{"compound": "CsCl-type RhIn", "space_group": "Pm-3m", "system": "+1.6% biaxial strain in the (110) plane", "method": "DFT (r2SCAN)", "density of states within about 0.2 eV of the Fermi level [states/eV per atom]": 0.535, "mean Fermi velocity [10⁵ m/s]": 4.371, "energy relative to the unstrained cell [meV/atom]": 5.736, "mean in-plane stress, positive in tension [GPa]": 3.340}
{"compound": "PtNiF6", "space_group": "R-3, no. 148", "method": "DFT (LDA)", "highest zone-centre vibration of the computed cell [cm⁻¹]": 586.6, "largest spin moment on one atom [μB]": 1.546}